Calculated properties

Within MACE-MPA-0 (machine-learned potential), Cr₃Fe₃N₂ [No. 150] (superlattice period 1 + 1) is found to have a Debye characteristic temperature from elastic data of 584.0 K. TiTaMo4 [F-43m] was studied in PBEsol+DMFT, where its largest local d moment surviving at long times in the paramagnet equals 0.113 Bohr magnetons, its max. d-shell μ_inst equals 1.754 Bohr magnetons and its mass enhancement m*/m equals 1.105. Within MACE-MPA-0 (machine-learned potential), CrTi2HfC2N2 [Cm] (2 + 2 superlattice) is found to have a bulk modulus K of 235 GPa. Within r²SCAN, TaNbNi₃ [No. 99] (superlattice period 1 + 1) is found to have a formation energy from the elements of -0.24 eV per atom. Sc3GeS2 [Immm] was studied in TM, where its electronic DOS in a window of about ±0.4 eV centered on the Fermi energy equals 0.326 states/eV per atom. Hf₄Cr₂ZnCd [No. 47] (superlattice period 2 + 2) was studied in HSE06, where its cell volume per atom equals 18.4 A^3/atom. Within rSCAN, LiAuSe [No. 63] is found to have a direction-averaged hole mass mh (harmonic mean) of 0.458 m_0. Within PBEsol, CuGeAsS [No. 160] is found to have a formation energy from the elements of -0.22 eV per atom. In2BiAs [P-4m2] was studied in r²SCAN, where its lattice parameter a equals 4.545 Å, its unit-cell parameter c equals 6.448 Å, its mass density equals 6.404 g/cm3, its mean NN distance equals 2.745 Å and its avg. distance from In to its 4 NNs equals 2.789 Å. ZrSnPt₂S₂Se₆ [No. 6] (superlattice period 1 + 1) was studied in HSE12s, where its calculated electronic band gap equals 1.05 eV. rock-salt strontium monoxide [No. 225] was studied in MACE-MPA-0+D3(BJ) (machine-learned potential), where its formation energy from the elements equals -3.00 eV per atom. Measurements on SrO (Fm-3m) find a formation enthalpy of -592 kJ/mol (NaCl type, 298 K). Within PBEsol, CeSnO4 [P4/nmm] (2 + 2 superlattice) is found to have a formation energy from the elements of -2.44 eV per atom. Within r2SCAN-L, ScCu2Al3 [P6/mmm] (remark: doubtful: it includes the strain energy of another functional's geometry) is found to have a formation energy from the elements of -0.36 eV per atom. LaCoSiP [No. 129] was studied in HSE06 (remark: doubtful: it includes the strain energy of another functional's geometry), where its formation energy from the elements equals -0.90 eV per atom. Within PET-OMat-S (machine-learned potential), Pd₄Si [No. 65] is found to have a cell volume per atom of 15.5 A^3/atom. ScNbC₂ [No. 194] was studied in PBEsol+DMFT, where its largest local d moment surviving at long times in the paramagnet equals 0.071 Bohr magnetons, its max. d-shell μ_inst equals 1.632 Bohr magnetons and its mass enhancement m*/m equals 1.024.